{"compound": "intermetallic Rb₂YbPt₆", "space_group": "R3̄m", "method": "DFT (r2SCAN)", "net spin moment [μB/atom]": 0.19}
{"compound": "SiBrF₃", "space_group": "Aem2", "method": "rev-vdW-DF2", "net spin moment [μB/atom]": 0.00}